DFT results

TASK on r²SCAN geometries run on rutile GeO2 (P42/mnm) doped with W on 6.25% of the Ge sites (2.2×10²¹ cm⁻³), periodic charge-neutral dopants, lattice of the undoped crystal from r2SCAN, site point group mmm, no spin-orbit coupling (remark: the same calculation in HSE06 missed its lab check; another form is close in energy, and other methods may prefer it; other states lie between the host-like edges) finished: calculated doping-induced band gap change between the host-like band edges = 0.290 eV
r2SCAN run on beta-Ga2O3, Zr substitutional on Ga complexed with a C substitutional on O, net charge -1, Ga and O sites with Ga–O bond lengths of 1.94–2.08 Å (×6) and 1.87–2.08 Å (×4) respectively finished: QTAIM charge of a single Ga atom 2.6 Å away from the defect centre = 1.68 e, average partial charge from Bader analysis of 2 oxygen atoms 3.1 Å away from the defect center = -1.31 e, average partial charge from Bader analysis of 3 oxygen atoms 3.2 Å away from the defect center = -1.31 e, average partial charge from Bader analysis of 2 oxygen atoms 3.8 Å away from the defect center = -1.31 e, QTAIM charge of a single O atom 4.0 Å away from the defect centre = -1.31 e
r²SCAN-D4/SMD//B3LYP-D4 run on Si–C bond cleavage by aqueous OH⁻ in the low-k organosilicate cluster model Si(OH)3-CH3, 1 explicit waters beyond the reactants, c(etchant) = 1 mol/L, associative (remark: this method missed its lab check; with so few waters the separated reactants lie too high, so the etchant seems too reactive) finished: G_rel of the reactant complex (RC) at 25 °C, with the infinitely separated reactants set to zero = -20.3 kJ mol⁻¹, ΔG at 25 °C from the separated reactants to the first transition state (Si–O bond formation with hydrogen transfer) = 29.6 kJ mol⁻¹, Gibbs free energy change for forming the intermediate adduct from the separated reactants at 25 °C = 11.7 kJ mol⁻¹, Gibbs free energy of TS2 (Si–C bond cleavage with 2 H transfers) relative to the separated reactants at 25 °C = 92.3 kJ mol⁻¹, relative free energy of the product complex (PC) at 25 °C, with the sum of the isolated reactants set to zero = -118.2 kJ mol⁻¹
HSE06 on r²SCAN+rVV10 geometries run on antipolar Pbca-ZrO2 with 6.25% of the host cations replaced by indium and 1.56% of the oxygen sites left vacant to compensate, +2% biaxial strain relative to the polar phase's (111) plane, lowest-energy orientation for this phase, one Zr30In2O63 SQS cell (remark: not checked against measurements) finished: ΔE vs. polar Pca21 film = 6.2 meV per formula unit
RPBE//rev-vdW-DF2 run on reaction Ti(CH3)Cl* → TiCl* + CH3* on Al-terminated Al3Ti(110) whose surface already holds 5.7 Al(CH3) per nm², supercell area of 1.4 nm² (remark: the layer rearranges into a lower form than its reference; the layer has a lower arrangement that the search missed; the saddle has no imaginary mode on a rigid slab; the search may have missed a lower arrangement of the layer) finished: reverse reaction barrier with respect to separately adsorbed products = 0.75 eV
HSE06-D3(BJ)//r²SCAN+rVV10 run on low-cristobalite SiO2(101) carrying 4.9 single (Q³) SiOH groups per 100 Å², reaction O-Ge(OEt)3* + Se(SiMe3)2 → O-Ge(OEt)2(Se(SiMe3))* + SiMe3(OEt) (ligand swap with a co-reactant; following O-H* + Ge(OEt)4 → O-Ge(OEt)3* + EtOH; the grafted Ge is bonded to one O of the surface), cell area 1.63 nm² (remark: not checked against measurements) finished: intrinsic activation energy (adsorbed state to transition state) = 1.49 eV, transition-state energy relative to the separated reactants = 0.63 eV, transition-state energy relative to the adsorbed products = 1.74 eV, overall energy barrier including desorption (largest rise from any state to a subsequent one) = 1.49 eV
r²SCAN ΔSCF on HSE06 geometries run on GeO2/Ge(001) interface, Ge atom (bonded to 3 O at 1.75 to 1.76 Å and 1 Ge at 2.47 Å; 1.4 Å from the defect's centre; 1.0 Å into the amorphous GeO2 from the interface) at an O vacancy (charge 0; 0.1 Å into the amorphous GeO2 from the interface) in a stack (remark: atoms' shifts narrowly missed their lab check; one small model of the interface; includes this model's interface dipole) finished: Ge 2p binding energy shift with respect to the average in the interior of defect-free germanium = 1.31 eV
PBEsol ΔSCF on r²SCAN+rVV10 geometries run on pristine (0001) facet of α-phase Al2O3, surface Al atom (bonded to 3 O, and to C and Co of the adsorbate; 0.5 Å above the adsorbate-free surface's top heavy atom) beside intact adsorbed dicobalt hexacarbonyl tert-butylacetylene, at a coverage of 0.73/nm² (remark: its lab check passed, but had no case like this; a bond of the surface opens) finished: Al 2p3/2 relative binding energy (substrate line set to zero) = 0.60 eV
r²SCAN+rVV10 run on Co diffusion along the coincidence interface of Cu(111) with two sheets of graphene, supercell with 12:13 surface unit cells, rotation angle 16.1°, in-plane strains in graphene of -1.5% and -1.5% (remark: the same calculation in r2SCAN missed its lab check; an idealized interface) finished: E_seg relative to the most stable bulk Cu site (negative = bound) = 0.01 eV
r2SCAN run on TiSi2 [Cmcm], B at a vacancy trap on the Si sublattice, the lowest of the inequivalent Si sites, B next to 2 Si and 6 Ti, including the vacancy's formation, B taken from α-rhombohedral B, removed Si referred to the pure element (remark: not checked against measurements) finished: dissolution energy neglecting zero-point vibrations = 0.33 eV
LAK on r²SCAN geometries run on amorphous phase of In-Ga-Zn-O with 4:1:1 cation stoichiometry, In atom (neighbours O at 2.04, 2.09, 2.11, 2.21 and 2.38 Å; nearest metal Zn at 3.13 Å; 2.57 Å from the defect) at interstitial H (charge +1; as a hydroxyl; nearest metals In at 2.6 Å, In at 2.7 Å, In at 2.7 Å, In at 3.0 Å and In at 3.1 Å) (remark: such values missed their lab check, which had only other elements; a learned potential made the glass) finished: ¹¹⁵In nuclear quadrupole coupling constant (C_Q) = 343 MHz, quadrupolar asymmetry = 0.76
harmonic transition-state theory on RPBE//rev-vdW-DF2 run on MoI3–I bond-breaking step MoI4* → MoI3* + I* on Si-terminated t-MoSi2(112) with 4.0 N(CH3)2 nm⁻² preadsorbed, supercell area of 1.24 nm² (remark: it may split as it lands; the saddle has no imaginary mode on a rigid slab; the layer rearranges into a higher form than its reference, and a lower one may exist; may be too fast, as any rise to the separated fragments isn't counted; the reactant is unbound in this method, so this means little) finished: log10 k_fwd (s⁻¹) at 200 °C = -5.1, log10 k_fwd (s⁻¹) at 300 °C = -2.2, log10 k_fwd (s⁻¹) at 400 °C = -0.1
HSE06 run on V_O in a-In-Al-O (In:Al = 2:1), 3-site average, 2 In + 1 Al around O (remark: a learned potential made the glass; not checked against measurements) finished: E_m,min for one vacancy hop, q = +2 = 0.70 eV
r²SCAN+rVV10 run on initially bare α-MoO3(010), after adsorbing 7.0 HF per nm², 1.29 nm² cell (remark: a rebuilt layer, which a real surface needn't reach; the slab may be too thin) finished: mean net atomic charge (Bader) after modification, surface Mo with 1 added F neighbors = 2.83 e, mean d(Mo–O) of intact back bonds, pre-modification, surface Mo receiving 1 added F = 1.956 Å, mean d(Mo–O) of intact back bonds, post-modification, surface Mo with 1 added F = 1.945 Å
LAK with a full core hole on r²SCAN geometries run on a-InGaO (In:Ga = 2:1), O atom (neighbours Ga at 1.90 Å (which has 5 O), In at 2.03 Å (4 O), In at 2.04 Å (5 O)), melt-quench model no. 1, without defects, 1 eV smearing, energy calibration from the experimental ZnO peak position (remark: such values missed their lab check; a learned potential made the glass) finished: energy position of peak 5 of 5 in the O K-edge X-ray absorption near-edge structure = 546.6 eV
HSE06 run on MgO, C substitutional on O, spin state with total moment 1 μB for defect charge +3 and 2 μB for defect charge +2, metastable form of the defect at charge +3 (remark: it has rearranged away from the named sites; one charge is never the lowest (negative U)) finished: transition level ε(3+/2+) measured from the VBM = 1.29 eV, transition level ε(3+/2+) measured down from the CBM = 5.25 eV
PBE0-D3(BJ)//ωB97X-D3(BJ) run on gaseous CoCp(C2Me2)(CO), name: (2-butyne)(carbonyl)(cyclopentadienyl)cobalt (remark: not checked against measurements) finished: VDE of the anion after isomerisation = 1.55 eV
HSE06 run on zinc-blende CdTe [F-43m], Gd on Cd's site, with the pure elements as reservoirs (remark: the guest's 4f shell is frozen; not checked against measurements) finished: formation energy with the Fermi level at midgap = -1.75 eV, most stable charge state with the Fermi level at midgap = 1 e, defect formation energy of the +1 charge state for E_F at the valence band edge = -2.54 eV
HISS run on W on Ga's site near the interface of amorphous Al2O3 on β-Ga2O3(-201), 0.3 Å on the β-Ga2O3 side of interface 1 (remark: one site in one model) finished: (+3/+2) defect level above E_V of β-Ga2O3 = 3.17 eV, (+2/+1) defect level above E_V of β-Ga2O3 = 4.07 eV
RPBE run on Sb diffusion along the Σ11 (113)[1-10] symmetric tilt grain boundary in fcc Ir (remark: the same calculation in r2SCAN missed its lab check) finished: activation energy for migration of the Sb–vacancy pair on Ir sites along [1-10] = 1.82 eV, activation energy for migration of the Sb–vacancy pair on Ir sites along [33-2] = 2.88 eV
r²SCAN on r²SCAN+rVV10 geometries run on hydroxylated m-HfO2(001) slab with 7.6 bridge-bonded OH per nm² of surface, O atom (bonded to H and O, and to Hf of the surface) of intact adsorbed H2O2, at a coverage of 0.95/nm² finished: ground-state Bader charge of O = -0.71 e
r2SCAN run on Ag [Fm-3m], self-supporting film (orientation (111), thickness 1.19 nm), thickness: 5 atomic layers, top-side adsorbate: ordered O at 6.9 atoms/nm², temperature: 300 K, transport direction: [10-1] (remark: not checked against measurements; magnetic here, unlike the bulk, perhaps spuriously) finished: width-normalized ballistic conductance at ΔE_F = -0.2 eV = 8.43 G₀/nm, width-normalized ballistic conductance at ΔE_F = -0.1 eV = 8.78 G₀/nm, width-normalized ballistic conductance at ΔE_F = +0.1 eV = 9.87 G₀/nm, width-normalized ballistic conductance at ΔE_F = +0.2 eV = 9.82 G₀/nm
r2SCAN run on interstitial hydrogen in amorphous indium gallium magnesium oxide (In:Ga:Mg = 1:1:1), Q = +1, μ_3-hydroxo, r(M–O) = 1.87, 2.05, 2.39 Å for M = Ga, Mg, In, shortest r(H···O′) = 1.73 Å (remark: a learned potential made the glass; this method's wavenumbers just missed their lab check) finished: harmonic ν(O-H) = 3207 cm^-1, O-H bond length = 0.990 Å, net Bader charge of H = 0.59 e
B3LYP-D4/C-PCM run on second transition state in the aqueous cleavage of the Si-O bond of SiF3-OGa(OH)2(H2O) (a cluster model of a silicate of Ga) by OH⁻, 3 further explicit waters, etchant at 1 mol/L, associative path; at this point: H transfer finished: Si-O bond distance (bond to the leaving group) = 1.626 Å, imaginary frequency (absolute value) = 659 cm^-1
HSE06 ΔSCF on r²SCAN geometries run on A-La2O3, Y substitutional on La complexed with a Si substitutional on La, charge +1, atom: Y with 6 O at 2.23 to 2.48 Å, part of the defect (remark: such values missed their lab check, which had only other elements) finished: Y 3d core-level shift with respect to Y_La in the 0 charge state = 0.15 eV
r²SCAN+rVV10 run on TiN/o-ZrO2/TiN stack in short circuit ((001)-oriented Pca2_1 film, Ti-terminated (111) electrodes), 8 cation planes thick, rock-salt TiN strained to fit the film, abrupt single-domain model, polarization counted from cubic fluorite, with 1/2 H added for each outermost cation at its top interface, polarized toward the top interface, at the interface that the polarization points toward (remark: not checked against measurements; the film reconstructed here) finished: Δz_max of the film's O beyond its outermost cations = 1.53 Å
r2SCAN run on ZnGaInO4 [P2/m], interstitial O complexed with a W substitutional on In, cation-ordered structure, In site coordinated by 6 O, average distance 2.19 Å, total magnetic moment 1 μB for q = +2 and 0 μB for q = +1, metastable configuration for q = +1 (remark: one charge is never the lowest (negative U); the carrier changes its orbital on the way; from an extrapolated curve; such barriers missed their lab check, and real ones can be far lower) finished: nonradiative electron capture barrier in the Marcus approximation, charge state +2 before capture = 0.04 eV, E_b,p (classical, CC diagram, q = +1 before capture) = 0.20 eV, ΔE_b for h⁺ capture (Marcus), initial charge state +1 = 0.19 eV
PBE0-D3(BJ)/SMD//B3LYP-D4 run on Si-H bond of Si(SiH3)3-H, a model cluster for silicon, oxidized by aqueous H2O2 in the presence of HF, microsolvated by 3 additional waters, 1 M etchant with its components preassociated, oxidation in a single step (remark: this method missed its lab check; the change with temperature is unreliable) finished: decadic logarithm of the Eyring–Polanyi rate per bond in s⁻¹ at 80 °C with the pre-formed etchant complex at 1 mol dm⁻³ = -7.9
transition-state theory on ωB97M-V//r²SCAN+rVV10 run on clean InN (11-20), reaction N2H4(g) → N2H3* + H* (dissociative adsorption; N2H3 goes to the In atom and H to the N atom) at two bonded surface atoms (bare In and bare N), 1.40 nm² supercell (remark: r2SCAN+rVV10 missed its lab check on barriers; a higher saddle may lie on the way; this method's largest rise lies between other states) finished: log10 k_ads→TS (k in s⁻¹) at 400 °C = 5.2, log10 k_ads→TS (k in s⁻¹) at 550 °C = 6.7, log10 k_ads→TS (k in s⁻¹) at 700 °C = 7.8
r2SCAN run on IrSi [Pnma], free-standing 0.83 nm thick (101) film, 12 atomic layers, both faces Ir-terminated and cut 0.21 Å above the next Si layer (remark: not checked against measurements; magnetic here, unlike the bulk, perhaps spuriously) finished: E − E_bulk per atom at 0 K = 0.511 eV/atom, excess energy per unit nominal surface area at 0 K = 2.40 J m⁻²
optB88-vdW//rev-vdW-DF2 run on the reaction Ni(CH2CHCH2)(Cp)* → Ni(Cp)* + CH2CHCH2* on Ni-terminated δ-Ni2Si(100) (axes b < a < c) precovered with 2.9 N(CH3)2 per nm², 1.05 nm² cell (remark: the same calculation in rev-vdW-DF2 missed its lab check on clean surfaces' barriers; the surface itself rearranges; the layer rearranges into a higher form than its reference, and a lower one may exist; it binds differently on the clean surface; the clean surface's value is doubtful) finished: ΔE_TS relative to the clean surface (gas-phase reference for both) = 2.32 eV
r2SCAN run on AlSc [Pm-3m], S at a vacancy trap on the Sc sublattice, S with 7 Sc and 3 Al neighbors, one Al leaving its site to form the antisite Al_Sc (remark: not checked against measurements) finished: interstitial S–vacancy binding energy without zero-point correction (positive = attractive) = 0.52 eV, ZPE-corrected binding energy of interstitial sulfur to the vacancy (positive for attraction) = 0.55 eV